DFT results

AlSbP2I2 (P2/m) | PBEsol | mean distance from the I site to its 4 nearest neighbours: 3.094 Å